Computed values

Ir1 Li2 Sb1 (space group F-43m) was studied in r2SCAN, where its incompressibility equals 107 GPa. Within r2SCAN, Ag2 Sn2 Sr1 (space group I4/mmm) is found to have a magnetic moment of 0.00 μ_B/atom. GdIrSi (space group Pnma) was studied in r2SCAN, where its maximum local magnetic moment equals 7.08 μ_B, its net magnetization equals 1.54 T, its magnitude of the spin polarisation of the Fermi-level density of states equals 14 % and its energetic preference for ferromagnetism over the lowest-lying alternative ordering equals 1 meV per magnetic atom. Within r2SCAN, Be3 Ge2 Sc3 Si1 (space group P-6m2) is found to have an incompressibility of 102 GPa. Within r²SCAN+rVV10, Ba1 Fe2 Te4 (space group I4/m) is found to have a theoretical minimum direct energy gap of 0.90 eV. Au1 N1 O3 (space group I-42m) was studied in r²SCAN+rVV10, where its V/N equals 14.8 Å³ per atom. Ag2 La3 Mg3 Zn1 (space group P-62m) was studied in PBE, where its incompressibility equals 45 GPa. When CuCr2O4 (spinel) is measured, the saturation moment per atom is 0.103 μB. cubic spinel cupric chromite was studied in PBE, where its magnetic moment equals 0.71 μ_B/atom. Within r²SCAN+rVV10, Ba5 Gd2 Se4 Te4 (space group Cmmm) is found to have a maximum local magnetic moment of 7.02 μ_B, a net magnetization of 0.00 T and an energetic preference for ferromagnetism over the lowest-lying alternative ordering of -5 meV per magnetic atom. beryllium polyphosphate (space group C2) was studied in r2SCAN, where its D_calc equals 2.79 g/cm3, its energy above the lowest-energy combination of other phases equals 6 meV per atom and its crystal binding energy relative to isolated atoms equals 5.57 eV/atom. Within r2SCAN, Mn2FeGeO7(OH) (space group Pm) is found to have an energetic preference for ferromagnetism over the lowest-lying alternative ordering of -58 meV per magnetic atom. Cd4 In1 Sm1 (space group F-43m) was studied in r2SCAN, where its D_calc equals 8.18 g/cm3, its energy above the lowest-energy combination of other phases equals 190 meV per atom and its D(EF) equals 0.54 per eV per atom. In experiments on B2O3 (amorphous), the density is 1.84 g/cm³ (commercial glass, from specific gravity). In experiments on B2O3 (phase not stated), the cohesive energy is 748.81 kcal/mol (single crystal, 0 K). diboron trioxide (space group Cc) was studied in r2SCAN, where its D_calc equals 2.18 g/cm3, its energy above the lowest-energy combination of other phases equals 38 meV per atom and its crystal binding energy relative to isolated atoms equals 6.69 eV/atom. Co1 La1 Si3 (space group I4mm) was studied in r2SCAN, where its modulus of rigidity (G) equals 75.5 GPa and its E-modulus equals 187 GPa. CrSbTe (space group Pca21) was studied in r²SCAN+rVV10, where its formation energy from the elements equals -0.27 eV/atom. Within r²SCAN+U, Ba2 La2 Mn1 O12 W2 (space group R-3m) is found to have a magnetic moment of 0.00 μ_B/atom. NdPd2Pt (space group P4/mmm) was studied in r2SCAN, where its formation energy from the elements equals -0.87 eV/atom. S5 Sm2 Zr1 (space group Pnma) was studied in r2SCAN, where its D_calc equals 5.43 g/cm3 and its energy above the lowest-energy combination of other phases equals -37 meV per atom. Within HSE06, LiMgPdSn-type TiFeCoAl is found to have a theoretical band-gap energy of 1.45 eV. LaNiRuP2 (space group I-4m2) was studied in r2SCAN, where its maximum local magnetic moment equals 0.27 μ_B, its net magnetization equals 0.08 T, its magnitude of the spin polarisation of the Fermi-level density of states equals 48 % and its energetic preference for ferromagnetism over the lowest-lying alternative ordering equals 1 meV per magnetic atom. Within r²SCAN+U, Cs1 Fe1 Na1 O3 (space group C2/c) is found to have a V/N of 15.3 Å³ per atom. Within HSE06, Ni1 P1 S1 (space group C2/c) is found to have a theoretical minimum direct energy gap of 2.35 eV. As4 K4 Sn1 Sr2 (space group P6_3cm) was studied in r²SCAN+rVV10, where its magnetic moment equals 0.00 μ_B/atom. Al1 Cs2 F6 Li1 (space group P-3m1) was studied in PBE, where its magnetic moment equals 0.00 μ_B/atom.